{"compound": "SnMg4Ge11Se24", "space_group": "P312", "method": "r2SCAN+rVV10", "magnetic moment per atom [μB per atom]": 0.00}